Computed values

When tetragonal Pb9Mn3O16 (P-4n2) is calculated with r2SCAN meta-GGA, the highest magnetic moment on any atom is 2.53 μB, the μ_0M_s is 0.00 T and the energetic preference for ferromagnetism over the lowest-lying alternative ordering is -3 meV per magnetic atom.
We ran r2SCAN meta-GGA on tetragonal CaMnPH (P4/nmm) and found that its E_form is -0.91 eV per atom.
When tetragonal yttrium tritelluride (YTe3) (I41/amd) is calculated with r2SCAN+rVV10, from the Fermi surface, the average plasma frequency is 6.00 eV.
We ran phonons at Γ and the response to a field (r2SCAN+rVV10) on tetragonal Zn2BiSb3 (P41) (temperature: 600, bands: hse06, carriers: electrons, doping: 19) and found that its zero-frequency dielectric constant ε(0) given to AMSET is 15.0 and its effective polar optical phonon energy is 16 meV.
We ran GW (G0W0@r2SCAN) on triclinic cesium orthotitanate (Cs4TiO4) (P-1) (start: r²SCAN) and found that its computed Eg is 4.53 eV.
When tetragonal LiBe2GaO4 (I-42m) is calculated with r2SCAN meta-GGA, the E_form is -2.50 eV per atom.
We ran ensemble Monte Carlo (on r2SCAN's valleys corrected by HSE06, with an input set by hand) on tetragonal ordered Mg0.8Zn0.2O (I4/m) (bands: hse06, direction: fastest, kelvin: 600, field: 100, length: 50, alpha: 0.15) (remark: with an input chosen by hand, still rising where the simulation ends) and found that its maximum of the electron velocity–field curve at 600 K is 2.00 10⁷ cm/s.
When ScInS2 (P63/mmc) is calculated with HSE06 hybrid DFT, the computed Eg^dir is 2.21 eV, the D_calc is 4.11 g/cm3 and the ΔE vs. competing phases is 50 meV per atom.
We ran strained cells' levels (r2SCAN, without spin-orbit coupling) on Zn2AuInTe4 (I-4) and found that its deformation potential E_def of the valence band is 2.3 eV.
When LiCuBe6Al (R3m) is calculated with r2SCAN meta-GGA, the shear elastic modulus is 115 GPa and the elastic modulus is 255 GPa.
We ran Boltzmann equation in r2SCAN on In3GaN4 (I-42m) (temperature: 300) and found that its lattice thermal conductivity (κxx + κyy + κzz)/3 at room temperature (r2SCAN, BTE) is 61.85 W/mK, its minimum principal component of κph(300 K) from the BTE at the r²SCAN level is 58.54 W/mK, its κph anisotropy ratio (max/min, 300 K, r2SCAN-BTE) is 1.08, its mean relative phonon linewidth at room temperature (r2SCAN) is 0.3 % and its wave-like tunneling fraction of the lattice thermal conductivity at room temperature from the Boltzmann transport equation with r2SCAN is 0.18 %.
When orthorhombic BaSc2Te4 (Pnma) is calculated with r2SCAN meta-GGA, the atomic volume is 32.4 A^3/atom.